Calculated properties

r2SCAN gives molybdenum dissolved at low concentration in epsilon-Ti2N (space group P42/mnm) (remark: it replaces Ti; with a chemical potential of -0.37 eV for the replaced atom) a ΔH_sol (elemental solute reference) of 0.98 eV.
r2SCAN gives aluminum dissolved at low concentration in Ag1 Ti2 (space group I4/mmm) (remark: it replaces Ag; with a chemical potential of -0.13 eV for the replaced atom) a ΔH_sol (elemental solute reference) of -0.65 eV.
r2SCAN gives antimony dissolved at low concentration in Ni3 Sn4 (space group C2/m) (remark: it replaces Sn; with a chemical potential of 0.0 eV for the replaced atom) a ΔH_sol (elemental solute reference) of -0.04 eV.
r2SCAN gives dilute O_C in rock-salt ZrC (space group Fm-3m) (remark: with a chemical potential of -1.29 eV for the replaced atom) a ΔH_sol (elemental solute reference) of -6.03 eV.
r2SCAN gives tantalum dissolved at low concentration in orthorhombic NiGe (remark: it replaces Ni; with a chemical potential of -0.53 eV for the replaced atom) a ΔH_sol (elemental solute reference) of 1.05 eV.
r2SCAN predicts that tin dissolved at low concentration in rock-salt ZrN (remark: it replaces Zr; with a chemical potential of -2.72 eV for the replaced atom) has a ΔH_sol (elemental solute reference) of 3.51 eV.
r2SCAN predicts that vanadium dissolved at low concentration in beta-Mg17Al12 (remark: it replaces Mg; with a chemical potential of -0.03 eV for the replaced atom) has a ΔH_sol (elemental solute reference) of 0.09 eV.
r2SCAN predicts that dilute F_N in rock-salt HfN (space group Fm-3m) (remark: with a chemical potential of -3.23 eV for the replaced atom) has a ΔH_sol (elemental solute reference) of -2.17 eV.
r2SCAN predicts that a dilute Se solute in Ta3Ge (space group I-4) (remark: it replaces Ge; with a chemical potential of -1.24 eV for the replaced atom) has a ΔH_sol (elemental solute reference) of -0.87 eV.
r2SCAN predicts that tantalum dissolved at low concentration in Nb5 Te4 (space group I4/m) (remark: it replaces Nb; with a chemical potential of 0.0 eV for the replaced atom) has a ΔH_sol (elemental solute reference) of 0.21 eV.
r2SCAN gives manganese dissolved at low concentration in Ga1 Rh1 Th1 (space group P-62m) (remark: it replaces Rh; with a chemical potential of -1.51 eV for the replaced atom) a ΔH_sol (elemental solute reference) of 0.15 eV.
r2SCAN predicts that zirconium dissolved at low concentration in hexagonal TaSi2 (remark: it replaces Ta; with a chemical potential of -1.38 eV for the replaced atom) has a ΔH_sol (elemental solute reference) of -1.46 eV.
r2SCAN gives dilute N_B in AlB2-type TaB2 (remark: with a chemical potential of -0.46 eV for the replaced atom) a ΔH_sol (elemental solute reference) of 3.39 eV.
r2SCAN predicts that tin dissolved at low concentration in alpha-MoSi2 (space group I4/mmm) (remark: it replaces Si; with a chemical potential of -0.55 eV for the replaced atom) has a ΔH_sol (elemental solute reference) of 1.56 eV.
r2SCAN predicts that dilute C_Si in CaF2-type NiSi2 (remark: with a chemical potential of -0.1 eV for the replaced atom) has a ΔH_sol (elemental solute reference) of 3.74 eV.
r2SCAN gives palladium dissolved at low concentration in fcc Cu (remark: it replaces Cu) a ΔH_sol (elemental solute reference) of -0.34 eV, a ΔH_sol at saturation of 0.06 eV, a volume difference relative to the pure host of 4.0 Å³ per solute atom and a binding energy Eb of the most strongly bound adjacent solute–vacancy pair of 0.02 eV.